DFT results

At the rev-vdW-DF2 level, scission of surface-bound CH3OH into surface-bound CH3 and OH on Ru(0001) predosed with O to 5.9 atoms/nm² (surface cell area 1.02 nm²) (remark: not checked against measurements) shows a reaction energy (each species adsorbed separately) of 0.02 eV.